Simulation summary

Compound, Space group, Case, Theory, Remark, Frequency of the lowest Γ-point optical mode (negative values denote imaginary frequencies) [cm⁻¹]
Mn3Ir, P63/mmc, -, PET-OMAD-S (machine-learned potential), -, 113.5
cubic strontium titanium trioxide, Pm-3m, -, DFT-LDA, doubtful, 48.00
ordered In0.5Al0.5P0.5As0.5, R3m, at the lattice parameters of InGaPAs, GFN1-xTB (tight binding), -, 29.17
RuO2, P42/mnm, +1% uniaxial strain along [001], GFN1-xTB (tight binding), -, 146.3
Hg5S2Se3, I-4m2, -, DFT (PBE), -, 18.74
A15 trivanadium silicide, Pm-3n, (111)-plane biaxial strain: +0.5%, DFT (PBEsol), -, 98.77
IrO2, P42/mnm, -, DFT (PBE), -, 174.9
Ti3AlN4, R-3m, -, MACE-MPA-0 (machine-learned potential), -, 127.8
WMoS2Se2, -, sheet, GFN1-xTB (tight binding), -, 98.30
Sr2HfNbO6, P4/mmm, -, SevenNet-0 (machine-learned potential), -, -117.0
Al3P2As, P3m1, -, DFT-LDA, -, 78.16
WSSe, -, "sheet, in-plane εxx = εyy = -1%", Stillinger-Weber (force field), -, 201.7
alpha-beryllium dibromide, -, -, r2SCAN+D3(BJ), -, 51.64
IrNi2Si6, I4/mmm, -, SevenNet-l3i5 (machine-learned potential), -, 82.59
zinc-blende ZnS, F-43m, uniaxial strain ε = -0.8% along [001], PET-OMAD-S (machine-learned potential), -, 278.0
ZrSiN2, P4/mmm, -, MACE-MPA-0 (machine-learned potential), -, -519.1